When the P adatom on Rh(111) (1.8 P atoms/nm², most stable site) is calculated with rev-vdW-DF2 (remark: this method missed its lab check on pure metals), the adsorption energy (P taken from gaseous PH3 minus 3/2 H2, negative if exothermic) is -2.30 eV. When a Ga atom (bonded to 4 O; 3.21 Å from the defect) at an O vacancy holding one H (charge -1; as H on metal; the missing O was bonded to 2 Ga and 1 Zn; nearest metals Ga at 1.4 Å, Zn at 1.8 Å, Ga at 2.2 Å, Ga at 3.1 Å and Ga at 3.2 Å) in non-crystalline Ga-Zn oxide of metal composition Ga:Zn = 2:1 is calculated with DFT (r2SCAN) (remark: not checked against measurements; a learned potential made the glass; metals trap two of the electrons; without the cell's charged background, about 0.2 eV higher per unit of positive charge; with the core hole its sign may differ), the initial-state Ga 1s binding-energy shift (relative to its element's mean in the defect-free film) is 0.48 eV and the initial-state Ga 1s binding-energy shift (relative to the same atom without the defect) is -0.10 eV. When S on the O site complexed with S on the O site in monoclinic HfO2 (No. 14) (charge +1, spin 1/2, on the O site with 3 Hf at a mean 2.08 Å and the O site with 3 Hf at a mean 2.08 Å, about C1 symmetry, nucleus: O with 4 Hf at 2.08 to 2.27 Å, 6.97 Å from the atom with the most spin) is calculated with hybrid DFT (HSE06) (remark: this charge is never the stable one), the principal ¹⁷O hyperfine value (smallest in size) is -4.64 MHz, the principal ¹⁷O hyperfine value (middle in size) is -4.69 MHz, the principal ¹⁷O hyperfine value (largest in size) is -9.24 MHz and the core-polarization part of the isotropic ¹⁷O hyperfine coupling is 1.14 MHz. When Hf on the Al site in ordered In0.5Al0.5P (No. 115) (with the pure elements as reservoirs) is calculated with hybrid DFT (HSE06) (remark: a hybrid suits this metal reservoir poorly; not checked against measurements), the formation energy with Fermi level in mid gap is 0.57 eV, the most stable charge with Fermi level in mid gap is 1 e, the formation energy with Fermi level at valence band top (charge +1) is -0.56 eV and the formation energy with Fermi level at valence band top (charge 0) is 1.18 eV. We ran PBEsol on r2SCAN geometries on Ru on the Al site in NbAl3 (No. 139) (the lowest of the inequivalent sites, rich limits set by the pure elements or spontaneous vacancies, ignoring other compounds) (remark: not checked against measurements) and found that its solution energy (Nb-rich, Ru from bulk Ru) is 0.65 eV and its solution energy (Al-rich, Ru from bulk Ru) is 1.22 eV. We ran DFT (r2SCAN) on an O atom (bonded to 1 In and 2 Ga at 1.85 to 2.04 Å) in a-InGaZnO (In:Ga:Zn = 1:4:1) (defect-free, quenched sample 3) (remark: such values missed their lab check; a learned potential made the glass) and found that its quadrupole coupling C_Q of ¹⁷O is 5.64 MHz and its field-gradient asymmetry η is 0.46. When a bilayer heterojunction with a ZrS2 top layer and a polar CuBiP2S6 bottom layer (√3×√3 on 1×1 cells, rotated by 30°, the polar layer strained to fit, the polar layer's dipole towards ZrS2, which lies on its side with the Cu) is calculated with HSE06-D3(BJ) on r2SCAN+rVV10 geometries (remark: not checked against measurements), the electrostatic potential step (vacuum above minus below) is 0.356 V. When the removal of one surface atom as GaF3(g) on GaN(10-10) with all top-layer Ga capped by one F and all top-layer N by one H, plus 2.0 adsorbed HF per nm² (0.99 nm² cell) is calculated with RPBE//r2SCAN+rVV10 (remark: not checked against measurements; an upper bound), the removal energy (at the easiest site found, with any ligands taken from the surface) is 2.07 eV. We ran DFT (r2SCAN) on interstitial Cd (Cd_i) diffusion in W2C (No. 162) and found that its Bader charge of Cd (in the lowest state) is 0.14 e, its magnetic moment of Cd (in the lowest state) is 0 μB, its relaxation volume (in the lowest state) is 17.2 Å³, its shortest Cd-C distance (in the lowest state) is 2.34 Å and its shortest Cd-W distance (in the lowest state) is 2.55 Å. When EtSH adsorbed on hydroxylated monoclinic ZrO2(001), with 7.5 bridging OH per nm² (coverage 0.93 per nm², intact) is calculated with r2SCAN+rVV10 (remark: not checked against measurements), the adsorption energy (negative if bound) is -0.89 eV. We ran rev-vdW-DF2 with HSE06 band edges on Ir on Hf's site in 1T-HfS2 (P-3m1) (with the pure elements as reservoirs) (remark: not checked against measurements) and found that its formation energy with Fermi level in mid gap is 4.45 eV and its most stable charge with Fermi level in mid gap is -1 e. We ran rev-vdW-DF2 on CH4 on CH3-covered, Si-terminated NiSi2(111) (CH3 coverage 5.2 nm⁻²) (1.15 nm² cell) and found that its C-H bond length within the adsorbate is 1.10 Å. When gaseous AlH(NEt2) (name: (diethylamido)hydridoaluminium) is calculated with binary-encounter-Bethe (BEB) theory on G0W0 levels//ωB97X-D3(BJ) (remark: not checked against measurements), the total electron-impact ionization cross section at 50 eV is 17.7 Å², the total electron-impact ionization cross section at 70 eV is 18.3 Å², the total electron-impact ionization cross section at 100 eV is 17.5 Å², the total electron-impact ionization cross section at 200 eV is 13.5 Å², the total electron-impact ionization cross section at 500 eV is 7.74 Å² and the total electron-impact ionization cross section at 1000 eV is 4.65 Å². When an ordered monolayer of the sulfonic acid C10H5F17O3S (R-SO3H → RSO3* + H*, R = 1H,1H,2H,2H-perfluorodecyl, H* on a surface anion) on bare (100) surface of MgO is calculated with optB88-vdW on rev-vdW-DF2 geometries (remark: this kind of calculation missed its lab check), the packing density with the lowest energy per molecule (out of 2.84, 3.25 and 3.79) is 3.79 molecules/nm². When interstitial Rh (Rh_i) diffusion in Ta (No. 136) is calculated with DFT (r2SCAN) (remark: not checked against measurements; activation energies built on it missed their lab check), the migration barrier (in all three dimensions) is 1.34 eV. We ran r2SCAN ΔSCF on r2SCAN+rVV10 geometries on a C atom (bonded to 2 H and 2 C; C-C 1.52 to 1.53 Å) of intact adsorbed BuPO3H2 on amorphous SiO2 bearing 4.1 fluorine atoms per square nanometer (coverage 0.69 per nm²) (remark: its lab check passed, but had no case like this; one small patch, and a learned potential made the glass; the surface is metastable, as it has a lower form) and found that its core-level C 1s binding energy (from the vacuum level of the adsorbate-free surface, calibrated to one measured line) is 291.28 eV. We ran r2SCAN on r2SCAN+rVV10 geometries on a Cl atom (in Cl3Ti; bonded to Ti; one of 2 alike) of the adsorbed product of the step O-H* + TiCl4 → O-TiCl3* + HCl on hydroxylated rutile SnO2(110) with surface densities of 4.7 terminal and 4.7 bridging OH per nm² (coverage 0.78 per nm²) (remark: the product may have lower forms) and found that its Bader charge of Cl (ground state) is -0.57 e, its Bader charge of Cl (with the core hole, counting its charge) is 0.09 e, its adsorbate's gain of Bader electrons with the core hole (which overstates the charge transfer) is 0.22 and its range of the initial-state Cl 2p3/2 shifts over the like atoms (highest less lowest) is 0.13 eV. When an In atom (bonded to 5 O; to 4 O without the defect; 2.84 Å from the defect) at interstitial H (charge -1; as a hydroxyl; nearest metals In at 2.7 Å, In at 2.8 Å, In at 2.9 Å, In at 3.2 Å and In at 3.7 Å) in amorphous In2O3 is calculated with LAK on r2SCAN geometries (remark: such values missed their lab check, which had only other elements; a learned potential made the glass; metals trap two of the electrons, and in HSE06 such forms are almost never as stable as charge +1), the quadrupole coupling C_Q of ¹¹⁵In is 99 MHz. We ran HSE06-D3(BJ)//r2SCAN+rVV10 on the reaction GeH3(g) + H* → GeH4(g) (abstraction by a radical) at a surface Ge atom next to Si on H-covered Si(001)-2×1 (2.36 nm² cell) (remark: its k-points omit Γ, so the gap may be too wide) and found that its lowest unoccupied level of the slab (after the step, with any gaseous product gone, relative to vacuum) is -3.89 eV. When the band of the symmetric N-H stretch of hydrogen-bonded NH2 bonded to Si (mixed with the N-H stretch of weakly hydrogen-bonded NH bonded to two Si; one mode per cell) at the reacting site after the step N-H* + N-Hf(NH2)3* → (N)2Hf(NH2)2* + NH3 (earlier: HfCl4 binds at N-H and loses Cl as HCl, then NH3 replaces the grafted group's Cl with NH2, releasing HCl (three times)) on β-Si3N4(0001) covered with NH2 (6.0 nm⁻²) and NH (6.0 nm⁻²) (1.5 nm² cell) is calculated with r2SCAN+rVV10 (remark: such values missed their lab check in r2SCAN+rVV10; the product may have lower forms), the harmonic wavenumber is 3426 cm-1. We ran DFT (r2SCAN) on Ge on the Y site complexed with Zr on the Y site in cubic Y2O3 (charge 0, on the Y site with 6 O at 2.28 Å and the Y site with 6 O at 2.25 to 2.33 Å, atom: O with 1 Zr at 2.10 Å and 2 Y at 2.20 to 2.21 Å, 2.1 Å from the defect) and found that its Bader charge of O (ground state) is -1.39 e and its change in the Bader charge of O (from the perfect crystal) is 0.08 e. When gaseous GeMe3(NMe2) (name: (dimethylamino)trimethylgermane) is calculated with binary-encounter-Bethe (BEB) theory on G0W0 levels//ωB97X-D3(BJ) (remark: not checked against measurements), the electron energy at the peak of the ionization cross section is 70 eV. When a substitutional Co dopant in diamond cubic Si (No. 227) (charge +1) is calculated with HSE06 (partly with r2SCAN force constants) + T-matrix (remark: not checked against measurements; from a small supercell, whose images affect the defect strongly), the lowest resonant phonon-scattering frequency (sharp or broad, from the scattering phase shifts) is 3.0 THz. We ran r2SCAN on r2SCAN+rVV10 geometries on a C atom (in C2H6Al; bonded to 3 H and Al) of the adsorbed product of the step AlMe3 → AlMe2* + Me* on bare (10-10) facet of hexagonal wurtzite ZnO (coverage 0.75 per nm²) (remark: the product may have lower forms) and found that its Bader charge of C (ground state) is -0.69 e, its Bader charge of C (with the core hole, counting its charge) is -1.36 e and its adsorbate's gain of Bader electrons with the core hole (which overstates the charge transfer) is 0.13.